Computed values

Compound  Symmetry  System  Method  Remark  Result  experiment
TaWCo3Cu  R3m  +0.5% biaxial strain in the (0001) plane  LDA  -  mean density of states in a window of roughly ±0.2 eV centred on E_F 1.314 states/eV per atom; E(ε) − E(0) 0.946 meV atom⁻¹; ⟨σ_∥⟩ (tension positive) 2.605 GPa  -
Mg2ZnPb2  P2/c  -  r2SCAN  -  mean density of states in a window of roughly ±0.2 eV centred on E_F 0.407 states/eV per atom  -
Bi2TaScCl2  P2/m, #10  -  r2SCAN+rVV10  -  mean density of states in a window of roughly ±0.2 eV centred on E_F 0.433 states/eV per atom  -
CuAg2Sb  P3m1, #156  at 2.5 GPa  PBEsol+D3(BJ)  -  mean density of states in a window of roughly ±0.2 eV centred on E_F 0.356 states/eV per atom  -
NbTi4N5  C2/m, #12  +1% uniaxial strain along [100]  r2SCAN  -  mean density of states in a window of roughly ±0.2 eV centred on E_F 0.422 states/eV per atom  -
HfTi3Si4  Pmmm  +4.5% biaxial strain in the (001) plane  PBEsol  -  mean density of states in a window of roughly ±0.2 eV centred on E_F 0.609 states/eV per atom; E(ε) − E(0) 31.08 meV atom⁻¹; ⟨σ_∥⟩ (tension positive) 6.935 GPa  -
palladium disulfide  P6_3/mmc, #194  -  optB88-vdW  doubtful  mean density of states in a window of roughly ±0.2 eV centred on E_F 0.310 states/eV per atom  -
AlBiTi2O6  P4/mmm, #123  at 2.5 GPa  PBEsol  -  mean density of states in a window of roughly ±0.2 eV centred on E_F 0.118 states/eV per atom  -
AlCu  R-3m  +1% biaxial strain in the (10-10) plane, other dimensions held  PBE  -  mean density of states in a window of roughly ±0.2 eV centred on E_F 0.322 states/eV per atom; E(ε) − E(0) 1.868 meV atom⁻¹; ⟨σ_∥⟩ (tension positive) 2.276 GPa  -
VNbCO  R3m  -  r2SCAN  -  mean density of states in a window of roughly ±0.2 eV centred on E_F 0.443 states/eV per atom; ⟨v_F⟩ 4.548 10⁵ m/s  -
ZnPdMn2  P4/mmm, #123  -  r2SCAN  not the ground state  mean density of states in a window of roughly ±0.2 eV centred on E_F 0.442 states/eV per atom; ⟨v_F⟩ 6.532 10⁵ m/s; spin polarization P close to the Fermi level -30.45 %; maximum local spin moment 3.980 μB  -
ordered Zr0.5Ti0.5Te2  -  nanosheet, +1.5% biaxial strain in its plane  PBEsol  -  mean density of states in a window of roughly ±0.2 eV centred on E_F 0.379 states/eV per atom; E(ε) − E(0) 1.830 meV atom⁻¹; mean in-plane 2D stress (positive = tensile) 0.737 N/m  -
NbTiN2  Pmm2, #25  on the lattice of TiWN2  r2SCAN  -  mean density of states in a window of roughly ±0.2 eV centred on E_F 0.561 states/eV per atom; ⟨v_F⟩ 3.036 10⁵ m/s; G_VRH 201.2 GPa; polycrystalline Young's modulus (Hill) 506.8 GPa; ν_H 0.259; longitudinal wave speed c_L in a polycrystal 9.341 km/s  -
CoFeMn2  Pmm2, #25  -  LAK  doubtful  mean density of states in a window of roughly ±0.2 eV centred on E_F 1.089 states/eV per atom; ⟨v_F⟩ 2.788 10⁵ m/s  -
trinickel silicide  Pm-3m, #221  on the lattice of Ni3Ge  LDA  doubtful  mean density of states in a window of roughly ±0.2 eV centred on E_F 0.454 states/eV per atom  -
FeCS3  R-3c, #167  -  PBEsol  -  mean density of states in a window of roughly ±0.2 eV centred on E_F 0.478 states/eV per atom  -
NbHfGe4  F222, #22  -  SCAN  -  mean density of states in a window of roughly ±0.2 eV centred on E_F 0.309 states/eV per atom  -
platinum silicide  Pmmn, #59  on the lattice of NiSi  MS2  -  mean density of states in a window of roughly ±0.2 eV centred on E_F 0.095 states/eV per atom  -
ordered Zr0.25Ti0.75Si  Pm, #6  at 8 GPa  PBE  -  mean density of states in a window of roughly ±0.2 eV centred on E_F 0.294 states/eV per atom  -
Mo3TiCN3  P3m1, #156  +3.38% shear strain between [1-100] and [0001]  LDA  -  mean density of states in a window of roughly ±0.2 eV centred on E_F 0.304 states/eV per atom; E(ε) − E(0) 9.135 meV atom⁻¹; shear stress component 8.876 GPa  -
B2 CoFe  Pm-3m  -  PW91  -  mean density of states in a window of roughly ±0.2 eV centred on E_F 0.715 states/eV per atom; ⟨v_F⟩ 3.483 10⁵ m/s; spin polarization P close to the Fermi level -60.09 %; maximum local spin moment 2.805 μB  ordered moment = 3.05 μB (ordered CsCl type, for Fe, approximate)
KAlRu2O6  Imm2  +1% biaxial strain in the (001) plane, other dimensions held  PBEsol  doubtful: the average over energy may be far from the value at the Fermi level itself, and can even change the other way  mean density of states in a window of roughly ±0.2 eV centred on E_F 0.657 states/eV per atom  -
scandium phosphide  P6_3/mmc, #194  on the lattice of TiP  PBEsol  -  mean density of states in a window of roughly ±0.2 eV centred on E_F 0.169 states/eV per atom  -
BiSnBaNaO6  F-43m, #216  -  PBE  doubtful  mean density of states in a window of roughly ±0.2 eV centred on E_F 0.171 states/eV per atom  -
HfTiN2  C2/m  +1.6% biaxial strain in the (001) plane  PBE  -  mean density of states in a window of roughly ±0.2 eV centred on E_F 0.440 states/eV per atom; E(ε) − E(0) 8.848 meV atom⁻¹; ⟨σ_∥⟩ (tension positive) 8.018 GPa  -
VBiSe4  P3m1, #156  -  r2SCAN+rVV10  -  mean density of states in a window of roughly ±0.2 eV centred on E_F 0.767 states/eV per atom; spin polarization P close to the Fermi level 42.09 %; maximum local spin moment 1.567 μB  -
TaRuCoAl  P4mm  +1.5% biaxial strain in the (001) plane  PBEsol  -  mean density of states in a window of roughly ±0.2 eV centred on E_F 0.519 states/eV per atom; ⟨v_F⟩ 3.291 10⁵ m/s; E(ε) − E(0) 7.964 meV atom⁻¹; ⟨σ_∥⟩ (tension positive) 6.158 GPa  -
Ta4OsFe2Ir  R-3m  -3.6% uniaxial strain along [0001], other dimensions held  PBE  -  mean density of states in a window of roughly ±0.2 eV centred on E_F 0.809 states/eV per atom; spin polarization P close to the Fermi level 28.22 %; maximum local spin moment 1.712 μB; E(ε) − E(0) 24.43 meV atom⁻¹; uniaxial stress (tension positive) -14.79 GPa  -
zinc arsenide  Pn-3m, #224  at 1.5 GPa  PW91  doubtful  mean density of states in a window of roughly ±0.2 eV centred on E_F 0.162 states/eV per atom  -
InNiPdSn  P3m1  -  PBEsol  -  mean density of states in a window of roughly ±0.2 eV centred on E_F 0.515 states/eV per atom; ⟨v_F⟩ 5.712 10⁵ m/s  -
SnNiCu2  Amm2, #38  +2% biaxial strain in the (001) plane  LDA (VWN)  -  mean density of states in a window of roughly ±0.2 eV centred on E_F 0.432 states/eV per atom  -
AgNb  Pmma, #51  -  rSCAN  -  mean density of states in a window of roughly ±0.2 eV centred on E_F 0.606 states/eV per atom; ⟨v_F⟩ 5.037 10⁵ m/s  -